With r²SCAN+rVV10, we obtain for La4CSe3 (P2/c) an average La Bader charge of 1.59 e, an average C Bader charge of -2.12 e and an average Se Bader charge of -1.42 e.